Calculated properties

1. defect chalcopyrite In2CdSe4(101) surface: r2SCAN+rVV10 surface energy 0.66 J/m²
2. Bi2ZnSr(118) surface [I4/mmm]: r2SCAN surface energy 0.50 J/m²
3. AgNa4F5(103) surface [Immm]: r2SCAN surface energy 0.45 J/m²
4. Sn2ZnMgSr(100) surface [P4/nmm]: r2SCAN surface energy 0.71 J/m²
5. Cs2SiS3(11-1) surface [C2/m]: r2SCAN+rVV10 surface energy 0.23 J/m²
6. Mn12Ge5 [R32], (01-15) surface: r2SCAN surface energy 1.36 J/m²
7. CdPtCa(100) surface [Pnma]: r2SCAN surface energy 0.96 J/m²
8. YBa5O6(11-1) surface [C2/m]: r2SCAN+rVV10 surface energy 0.68 J/m²
9. Ga3FeMn2(001) surface [Cmce]: r2SCAN surface energy 1.40 J/m²
10. AlMn3V2(001) surface [Cmmm]: r2SCAN surface energy 1.98 J/m²
11. Ru2Mn2Cu3CaO12(100) surface [Pn-3]: r2SCAN surface energy 1.38 J/m²
12. Zr4AlC2 [Cmcm], (023) surface: r2SCAN surface energy 1.93 J/m²
13. MoTa5(103) surface [P4/mmm]: r2SCAN surface energy 2.66 J/m²
14. PdRhNb6(110) surface [Pm-3]: r2SCAN surface energy 2.68 J/m²
15. Pt2Fe(103) surface [I4/mmm]: r2SCAN surface energy 1.84 J/m²
16. InZnAgSe3(112) surface [Cm]: r2SCAN+rVV10 surface energy 0.49 J/m²
17. Sb2S3 [Pnma], (100) surface: r2SCAN+rVV10 surface energy 0.23 J/m²
18. KTl2MoF6 [Fm-3m], (210) surface: r2SCAN+U (remark: perhaps lowered by a distortion) surface energy 0.24 J/m²
19. SnSr2Se4(100) surface [Ama2]: r2SCAN+rVV10 surface energy 0.52 J/m²
20. Co5Fe11(110) surface [P4/mmm]: r2SCAN surface energy 2.68 J/m²
21. W7Zr(111) surface [P4/mmm]: r2SCAN surface energy 3.49 J/m²
22. TaMnPd6 [P4/mmm], (111) surface: r2SCAN surface energy 1.89 J/m²
23. CdBa3O4(0001) surface [R-3c]: r2SCAN (remark: may be polar) surface energy 0.60 J/m²
24. YLi5S4(011) surface [Immm]: r2SCAN surface energy 0.34 J/m²